Simulation summary

PET-OMat-S (machine-learned potential) run on Au3AlGa2Se6 [C2/m, no. 12] (remark: doubtful: the cells may differ in a second way, such as a distortion that only some of them made, so their differences needn't come from the stated change) finished: energy of mixing from AuAlSe2 and AuGaSe2 in the R-3m structure = 0.287 meV/atom